Computed values

Compound & System & Method & Remark & Thermodynamic energy threshold E$_{thr}$ at 0 K [eV] \\
\hline
the gas-phase dissociative ionization e⁻ + furan → C4H3O (SMILES [c]1ccoc1) + H⁺ + 2 e⁻ & - & B2GP-PLYP-D3(BJ)//ωB97X-D3(BJ) & this method's mean absolute error is over its lab check's limit & 18.67 \\
gas-phase dissociative ionization e⁻ + Hhfac → CF3C(OH)CHCO⁺ + CF3 + 2 e⁻ & parent molecule: hexafluoroacetylacetone (enol) & B2GP-PLYP-D3(BJ)//ωB97X-D3(BJ) & this method's mean absolute error is over its lab check's limit & 10.50 \\
the gas-phase dissociative ionization e⁻ + SiH2(NEt2)2 → SiH(NEt2)2⁺ + H + 2 e⁻ & - & B2GP-PLYP-D3(BJ)//ωB97X-D3(BJ) & not checked against measurements & 8.95 \\
the gas-phase dissociative ionization e⁻ + MoCl2(NH2) → MoCl(NH2)⁺ + Cl + 2 e⁻ & - & B2GP-PLYP-D3(BJ)//ωB97X-D3(BJ) & not checked against measurements & 11.87 \\
the gas-phase dissociative ionization e⁻ + Hf(NEt2) → Hf + NEt2⁺ (rearranged) + 2 e⁻ & - & ωB97M-V//ωB97X-D3(BJ) & not checked against measurements; an atom's spin-orbit lowering may be too small & 8.91 \\
gas-phase dissociative ionization e⁻ + Si(vinyl)F2 → Si(vinyl)F + F⁺ + 2 e⁻ & - & CCSD(T)//ωB97X-D3(BJ) & not checked against measurements & 22.35 \\
gas-phase dissociative ionization e⁻ + InMe(CF3) → InMe⁺ + CF3 + 2 e⁻ & - & r²SCAN-D4//ωB97X-D3(BJ) & not checked against measurements & 8.44 \\
reaction BH(AsH$_{3}$)(g) + e⁻ → B(AsH$_{3}$)⁺(g) + H(g) + 2e⁻ & - & PBE0-D3(BJ)//ωB97X-D3(BJ) & not checked against measurements; a ground state's spin is unsure; a species has a lower, rearranged form; the neutral has a lower form & 10.64 \\
gas-phase ion-pair formation e⁻ + GaMe2(OAc) → GaMe2⁺ + OAc⁻ + e⁻ & - & B2GP-PLYP-D3(BJ)//ωB97X-D3(BJ) & not checked against measurements & 7.74 \\
gas-phase dissociative ionization e⁻ + InF3(PMe3) → InF3 + PMe3⁺ + 2 e⁻ & - & PBE0-D3(BJ)//ωB97X-D3(BJ) & not checked against measurements & 9.28 \\
dissociative attachment process e + SiHClBr → Cl⁻ + SiHBr in the gas phase & - & CCSD(T)//ωB97X-D3(BJ) & not checked against measurements & -0.26 \\
gas-phase dissociative electron attachment e⁻ + MoCpCl → MoCp⁻ + Cl & - & B2GP-PLYP-D3(BJ)//ωB97X-D3(BJ) & not checked against measurements & 4.54 \\
dipolar dissociation (DD) channel e⁻ + SeCl(SH) → Cl⁻ + [Se(SH)]⁺ + e⁻ (gas phase) & - & ωB97M-V//ωB97X-D3(BJ) & not checked against measurements; a ground state's spin is unsure & 7.89 \\
gas-phase dissociative electron attachment e⁻ + Zr(CH2Ph)Cl3 → Zr(CH2Ph)Cl2 + Cl⁻ & - & B2GP-PLYP-D3(BJ)//ωB97X-D3(BJ) & not checked against measurements & 1.33 \\
reaction WOS$_{2}$(g) + e⁻ → WOS⁺(g) + S(g) + 2e⁻ & - & B2GP-PLYP-D3(BJ)//ωB97X-D3(BJ) & not checked against measurements; spin-contaminated & 13.25 \\
dissociative ionization of gaseous NiI(NH$_{2}$) by electron impact to give NiI + NH$_{2}$⁺ + 2 e⁻ & - & ωB97M-V//ωB97X-D3(BJ) & not checked against measurements & 13.90 \\
gas-phase dissociative electron attachment e⁻ + CuEt → Cu⁻ + C2H5 & - & ωB97M-V//ωB97X-D3(BJ) & not checked against measurements & 1.10 \\
electron-induced loss of a singly charged fluorine cation from gas-phase RuF3(NH2) leaving neutral RuF2(NH2) and 2 free electrons & - & PBE0-D3(BJ)//ωB97X-D3(BJ) & not checked against measurements; a ground state's spin is unsure & 21.01 \\
gas-phase ion-pair formation e⁻ + Si(vinyl)Cl3 → SiCl3⁻ + C2H3⁺ + e⁻ & - & ωB97M-V//ωB97X-D3(BJ) & not checked against measurements & 9.78 \\
dissociative attachment process e + SnH$_{2}$Br$_{2}$ → Br⁻ + SnH$_{2}$Br in the gas phase & - & B2GP-PLYP-D3(BJ)//ωB97X-D3(BJ) & not checked against measurements & 0.08 \\
gas-phase dissociative ionization e⁻ + GaMe2(OSiH3) → GaMe(OSiH3) + CH3⁺ + 2 e⁻ & - & ωB97M-V//ωB97X-D3(BJ) & not checked against measurements & 12.93 \\
gas-phase dissociative electron attachment e⁻ + GeEtCl3 → GeCl3⁻ + C2H5 & - & PBE0-D3(BJ)//ωB97X-D3(BJ) & not checked against measurements & -0.61 \\
reaction AlH(SH)(g) + e⁻ → Al(SH)⁺(g) + H(g) + 2e⁻ & - & ωB97M-V//ωB97X-D3(BJ) & not checked against measurements & 10.19 \\
reaction SO$_{2}$Br$_{2}$(g) + e⁻ → SOBr$_{2}$⁺(g) + O(g) + 2e⁻ & - & r²SCAN-D4//ωB97X-D3(BJ) & not checked against measurements & 14.12 \\